RhNbO4 (P2/c), (010) surface, 5.7 Å film by DFT (r2SCAN) → CBM depth below vacuum 5.80 eV
tetragonal MgLaPdSi2 (magnesium lanthanum palladium silicide) (#119) by r²SCAN+D3(BJ)-ATM+SOC → average DOS within approximately ±0.2 eV of the Fermi level 0.247 states/eV per atom